DFT results

- CoPt2Cu (space group #160), (11-20) facet, 4.0 Å thick layer: PBEsol+DMFT largest long-lived d-shell local moment in the paramagnetic state 1.772 μ_B, largest unscreened (instantaneous) d-shell local moment 1.954 μ_B, quasiparticle mass enhancement 2.406
- CoPdZrSi2 (space group F222): PBEsol+DMFT largest long-lived d-shell local moment in the paramagnetic state 0.429 μ_B, largest unscreened (instantaneous) d-shell local moment 1.420 μ_B, quasiparticle mass enhancement 1.457